Simulation summary

With LDA, we obtain for Zn4CdIn3Ga4 (I4mm) (remark: doubtful: it includes the strain energy of another functional's geometry) a formation enthalpy of 0.08 eV atom⁻¹.
Calculations on the (010) surface plane of ordered Hg$_{0.2}$Zn$_{0.8}$Se$_{0.2}$Te$_{0.8}$ (Cm, monoclinic) (t$_{film}$ = 4.3 Å) with HSE06 yield a calculated minimum vertical band gap of 2.923 eV.
With r2SCAN+rVV10, we obtain for Sc3Ni3Li2ZnAl3 (Imm2) a formation enthalpy of -0.47 eV atom⁻¹.
Calculations on a neutral Cu-on-Te antisite in Rb2Cu2STe (Amm2) (36-atom cell) with r2SCAN yield a net spin magnetisation per cell of 1 μ_B and a highest spin magnetic moment among all atomic sites of 0.110 μ_B.
Calculations on the (100) surface plane of YIrZn (Cmcm, orthorhombic) (t$_{film}$ = 8.3 Å) with r2SCAN-L yield a mean density of states in a window of roughly ±0.2 eV centred on E$_F$ of 0.412 states/eV per atom.
With PBEsol, we obtain for a neutral Ag vacancy in Sr$_4$Ag (Pm$\bar{3}$m, cubic) (35 atoms/cell) a mean density of states in a window of roughly ±0.4 eV centred on E$_F$ of 1.072 states/eV per atom.
With PBEsol, we obtain for Ga substituting for Zn in La2Pt3Zn2 (P21/m) (1 in 8) a mean density of states in a window of roughly ±0.4 eV centred on E$_F$ of 0.528 states/eV per atom.
Calculations on Cr12SnSi3 (Fm-3) with OFR2 yield a calculated energy band gap of 0.00 eV.
Calculations on a neutral Co vacancy in Sc2Ru3Co (R-3m) (24-atom cell, from the pure elements) with r2SCAN yield an E$_{form}$ of 1.71 eV.
With PBEsol, we obtain for La4Lu2IrTe2 (Amm2) a cell volume per atom of 27.6 Å3/atom.
With HSE06, we obtain for a (10$\bar{1}$0)-cut slab of Pd$_2$Ga$_2$Al (about 11 Å thick, orientation given in the ordered crystal's axes, with zinc in place of the outermost gallium) a WF of 4.28 eV.
Calculations on NaICl$_2$ (R$\bar{3}$m, rhombohedral) with r2SCAN+D3(BJ) yield a calculated maximum gap around the Fermi energy of 1.565 eV and a calculated electronic gap between occupied and empty levels of 1.565 eV.
Calculations on a neutral Nb vacancy in NbIrCo$_2$ (P4/mmm, tetragonal) (32 atoms/cell) with r2SCAN yield an average nearest-neighbor outward relaxation at the defect site of -0.051 Å and a largest displacement magnitude among host-lattice atoms of 0.110 Å.
With HSE03, we obtain for the (001) surface plane of Ti$_8$Al (I4/mmm, tetragonal) (t$_{film}$ = 7.9 Å) a mean density of states in a window of roughly ±0.2 eV centred on E$_F$ of 0.932 states/eV per atom.
With r2SCAN+D3(BJ)-ATM, we obtain for BaMg$_2$Ga$_6$ (Immm, orthorhombic) a mean density of states in a window of roughly ±0.4 eV centred on E$_F$ of 0.297 states/eV per atom.
With r2SCAN+SOC, we obtain for the (100) surface plane of TiNb$_2$ (I4/mmm, tetragonal) (t$_{film}$ = 11.4 Å) a mean density of states in a window of roughly ±0.2 eV centred on E$_F$ of 1.206 states/eV per atom.